Simulation summary

P-3m1 hexagonal La₂O₃ (112̄0) film, free-standing, 8 cation layers, Miller indices referred to a 3.9 × 3.9 × 6.1 Å cell, 2 H₂O adsorbed per 41 Å² surface cell on each side by one-shot HSE06 on r2SCAN+rVV10 orbitals and geometries (remark: not checked against measurements) => relative energy vs. bulk hexagonal P-3m1 phase and free H₂O at 0 K -28.4 meV per cation